compound	space group	case	theory	remark	Ba 3d core-level shift with respect to Ba_Hf in the -2 charge state [eV]	initial-state component of the Ba 3d XPS chemical shift, referenced to barium substituting for hafnium in the -2 charge state [eV]	final-state component of the Ba 3d CLS (vs. Ba_Hf with q = -2) [eV]
monoclinic HfO2	P21/c	Ba on Hf's site next to S on O's site, charge 0, on the O site with 3 Hf at 2.04 to 2.14 Å, atom: Ba with 6 O at 2.34 to 2.64 Å and 1 S at 2.74 Å, part of the defect	r²SCAN ΔSCF	such values missed their lab check, which had only other elements	1.05	1.21	-0.16